{"compound": "tetragonal CaZr2Pd9", "space_group": "P4/mmm, no. 123", "system": "neutral Pd vacancy defect (site 3 of 4), 24-atom cell, from the pure elements", "method": "PET-OMat-S (machine-learned potential)", "formation energy E_f [eV]": 2.05}
{"compound": "SiBiTe3", "system": "neutral Te-on-Bi antisite in a sheet, 30-atom cell, from the pure elements", "method": "MACE-MPA-0 (machine-learned potential)", "formation energy E_f [eV]": 1.08}
{"compound": "trigonal Ga6NP5", "space_group": "P3m1, no. 156", "system": "neutral Ga vacancy defect (site 3 of 6), 48-atom cell, from the pure elements", "method": "DFT-LDA", "remark": "doubtful: it includes the strain energy of another functional's geometry", "formation energy E_f [eV]": 4.12}
{"compound": "tetragonal Au2In3Sn", "space_group": "P-4m2, no. 115", "system": "neutral In vacancy defect (site 1 of 3), 24-atom cell, from the pure elements", "method": "r2SCAN+rVV10", "remark": "doubtful: it includes the strain energy of another functional's geometry", "formation energy E_f [eV]": 0.86}
{"compound": "trigonal NbW3MoC5", "space_group": "P3m1, no. 156", "system": "neutral C vacancy defect (site 3 of 5), 40-atom cell, from the pure elements", "method": "SG4", "remark": "doubtful: it includes the strain energy of another functional's geometry", "formation energy E_f [eV]": 2.67}
{"compound": "tetragonal LaZrAs", "space_group": "P4/nmm, no. 129", "system": "neutral As vacancy defect, 24-atom cell, from the pure elements", "method": "HSE06 hybrid DFT", "remark": "doubtful: it includes the strain energy of another functional's geometry", "formation energy E_f [eV]": 5.17}
{"compound": "Ta2Nb4C3N3", "space_group": "P-3m1", "system": "neutral C interstitial, 48-atom cell, from the pure elements", "method": "optB88-vdW", "remark": "doubtful: it includes the strain energy of another functional's geometry", "formation energy E_f [eV]": 4.54}
{"compound": "rhombohedral MgPb3S4", "space_group": "R-3m, no. 166", "system": "neutral Pb vacancy defect (site 1 of 2), 32-atom cell, from the pure elements", "method": "MACE-MPA-0 (machine-learned potential)", "formation energy E_f [eV]": 1.50}
{"compound": "orthorhombic VMo2NbO8", "space_group": "Cmmm, no. 65", "system": "neutral Mo vacancy defect, 24-atom cell, from the pure elements", "method": "r2SCAN+D3(BJ)", "remark": "not the ground state; doubtful: it includes the strain energy of another functional's geometry", "formation energy E_f [eV]": 3.59}
{"compound": "monoclinic In5AlAs6", "space_group": "C2, no. 5", "system": "neutral antisite As on the In sublattice (site 4 of 5), 36-atom cell, from the pure elements", "method": "DFT-LDA", "remark": "doubtful: it includes the strain energy of another functional's geometry", "formation energy E_f [eV]": 1.69}
{"compound": "BaIr", "space_group": "R-3m", "system": "neutral Ba vacancy, 28-atom cell, Ba-rich", "method": "r2SCAN+rVV10", "remark": "doubtful: it includes the strain energy of another functional's geometry", "formation energy E_f [eV]": 2.96}
{"compound": "triclinic TiSn3S5Se3", "space_group": "P1, no. 1", "system": "neutral Se vacancy defect (site 1 of 3), 24-atom cell, from the pure elements", "method": "r2SCAN+D3(BJ)", "formation energy E_f [eV]": 1.42}
{"compound": "trigonal ZrTaSe2Te2", "space_group": "P-3m1, no. 164", "system": "neutral antisite Ta on the Te sublattice, 24-atom cell, from the pure elements", "method": "PET-OMAD-S (machine-learned potential)", "remark": "doubtful: it includes the strain energy of another functional's geometry", "formation energy E_f [eV]": 3.22}
{"compound": "monoclinic Hf2Zr4TiN7", "space_group": "Cm, no. 8", "system": "neutral N vacancy defect (site 4 of 7), 42-atom cell, from the pure elements", "method": "r2SCAN+SOC", "remark": "doubtful: it includes the strain energy of another functional's geometry", "formation energy E_f [eV]": 3.19}
{"compound": "Al5P3Sb2", "space_group": "Imm2", "system": "neutral Al-on-P antisite (site 2 of 2), 50-atom cell, from the pure elements", "method": "MACE-MPA-0 (machine-learned potential)", "formation energy E_f [eV]": 2.64}
{"compound": "tetragonal BeAl2Te4", "space_group": "I-4, no. 82", "system": "neutral Xe interstitial, 35-atom cell, from the pure elements", "method": "r2SCAN+D3(BJ)", "formation energy E_f [eV]": 5.13}
{"compound": "monoclinic SnPt3S3Se5", "space_group": "Pm, no. 6", "system": "neutral S vacancy defect (next to 1 Pt and 2 Sn), 24-atom cell, from the pure elements", "method": "HSE06+D3(BJ)", "remark": "doubtful: it includes the strain energy of another functional's geometry", "formation energy E_f [eV]": 1.92}
{"compound": "orthorhombic In2Al2NP3", "space_group": "Pmm2, no. 25", "system": "neutral antisite N on the P sublattice (site 1 of 2), 32-atom cell, from the pure elements", "method": "DFT (PBEsol)", "formation energy E_f [eV]": 0.00}
{"compound": "tetragonal GeSi4", "space_group": "I41/a, no. 88", "system": "neutral Ge vacancy defect, 40-atom cell, Si-rich", "method": "HSE06 hybrid DFT", "remark": "doubtful: it includes the strain energy of another functional's geometry", "formation energy E_f [eV]": 4.71}
{"compound": "trigonal Mg7In4Sn", "space_group": "P-3m1, no. 164", "system": "neutral antisite Mg on the In sublattice (site 1 of 2), 48-atom cell, from the pure elements", "method": "HSE06 hybrid DFT", "remark": "doubtful: it includes the strain energy of another functional's geometry", "formation energy E_f [eV]": 0.26}
{"compound": "cubic Hg2Sb2O7", "space_group": "Fd-3m, no. 227", "system": "neutral Hg vacancy defect, 44-atom cell, from the pure elements", "method": "SCAN+rVV10", "remark": "doubtful: it includes the strain energy of another functional's geometry", "formation energy E_f [eV]": 4.06}
{"compound": "orthorhombic V6Al2C", "space_group": "Immm, no. 71", "system": "neutral vanadium vacancy defect (14-fold site), 36-atom cell, from the pure elements", "method": "SG4", "remark": "doubtful: it includes the strain energy of another functional's geometry", "formation energy E_f [eV]": 3.49}
{"compound": "Mg4TiSiO8", "space_group": "C2/m", "system": "neutral O interstitial, 28-atom cell, from the pure elements", "method": "SevenNet-0 (machine-learned potential)", "formation energy E_f [eV]": 1.28}
{"compound": "monoclinic MgSn3Zn2O6", "space_group": "Cm, no. 8", "system": "neutral antisite Mg on the Zn sublattice (site 1 of 2), 24-atom cell, from the pure elements", "method": "rVV10", "formation energy E_f [eV]": -2.36}
{"compound": "tetragonal Rb2TeBr4I2", "space_group": "I4/m, no. 87", "system": "neutral I vacancy defect, 36-atom cell, from the pure elements", "method": "HSE06 hybrid DFT", "remark": "doubtful: it includes the strain energy of another functional's geometry", "formation energy E_f [eV]": 1.06}
{"compound": "orthorhombic La4Zn3Bi8", "space_group": "Fmm2, no. 42", "system": "neutral interstitial La, 30-atom cell, from the pure elements", "method": "rev-vdW-DF2", "remark": "doubtful: it includes the strain energy of another functional's geometry", "formation energy E_f [eV]": 1.82}
{"compound": "monoclinic Y4SiSeS2", "space_group": "P2/m, no. 10", "system": "neutral S vacancy defect (site 2 of 2), 32-atom cell, from the pure elements", "method": "HSE06 hybrid DFT", "remark": "doubtful: it includes the strain energy of another functional's geometry", "formation energy E_f [eV]": 4.48}
{"compound": "rhombohedral La8AsP3Te4", "space_group": "R-3m, no. 166", "system": "neutral antisite As on the Te sublattice (site 2 of 2), 32-atom cell, from the pure elements", "method": "DFT (PBEsol)", "formation energy E_f [eV]": 0.52}
{"compound": "In4Ga3P6As", "space_group": "Cm", "system": "neutral P vacancy (site 3 of 6), 42-atom cell, from the pure elements", "method": "r2SCAN meta-GGA", "formation energy E_f [eV]": 3.60}
{"compound": "triclinic Pt2Au13", "space_group": "P-1, no. 2", "system": "neutral Au vacancy defect (site 4 of 7), 30-atom cell, Au-rich", "method": "optPBE-vdW", "remark": "doubtful: it includes the strain energy of another functional's geometry", "formation energy E_f [eV]": 0.30}
{"compound": "trigonal PdPtSb2", "space_group": "P-3m1, no. 164", "system": "neutral H interstitial, 36-atom cell, from the pure elements", "method": "rMS-RPBEl", "remark": "doubtful: it includes the strain energy of another functional's geometry", "formation energy E_f [eV]": 1.24}
{"compound": "orthorhombic VGa2O4", "space_group": "Imma, no. 74", "system": "neutral interstitial O, 28-atom cell, from the pure elements", "method": "r2SCAN+D3(BJ)", "formation energy E_f [eV]": -0.77}